DFT results

Pbcn HfO₂ (in-plane lattice fixed to the polar phase's (001) plane at -1% biaxial strain, most stable orientation of this phase) was studied in r2SCAN+rVV10, where its average AIM (Bader) charge of Hf equals 2.74 e and its average AIM (Bader) charge of O equals -1.37 e. Hf₀.₅Zr₀.₅O₂ (monoclinic, P21/c) (lattice-matched to the polar phase's (101) plane under +2% biaxial strain, own minimum-energy orientation, cation disorder from a single Hf₁₆Zr₁₆O₆₄ SQS) was studied in r2SCAN+rVV10, where its average AIM (Bader) charge of Hf equals 2.72 e, its average AIM (Bader) charge of Zr equals 2.68 e and its average AIM (Bader) charge of O equals -1.35 e.